At the M11 level, Sr2TaNO3 [Immm] (at 8 GPa) shows a calculated smallest direct gap of 7.021 eV.